First-principles data

| Formula | Symmetry | System | Method | Remark | Result |
|---|---|---|---|---|---|
| BaCu₂TiS₄ | I222 | - | N12 | - | hole mass (harmonic mean over directions) 0.533 m_e |
| Bi₃AsS₂Te₄ | R3m | in the unit cell of Bi₃SbS₂Te₄ | r2SCAN+D3(BJ) | - | hole mass (harmonic mean over directions) 0.729 m_e |
| anorpiment (As₂S₃) | - | - | rev-vdW-DF2 | - | hole mass (harmonic mean over directions) 1.253 m_e; median energy of the optical transitions 4.468 eV |
| C₄H₉NO₄Se | Pc | under 3 GPa | r2SCAN+D3(BJ)-ATM | - | hole mass (harmonic mean over directions) 1.542 m_e |
| Zn3S2Te | P63mc | - | GGA-PBEsol | doubtful: the gap is so narrow that the bands may be inverted | hole mass (harmonic mean over directions) 0.283 m_e |
| C₆H₁₀N₄O | P1̄ | under 0.5 GPa | HSE06+D3 | doubtful: two programs disagree under rVV10 | hole mass (harmonic mean over directions) 5.480 m_e |
| SrSiVSbO₈ | P3 | - | r²SCAN | doubtful | hole mass (harmonic mean over directions) 3.002 m_e |
| ordered In₀.₄Ga₀.₆P₀.₈Sb₀.₂ | Cm | - | r²SCAN | - | hole mass (harmonic mean over directions) 0.167 m_e |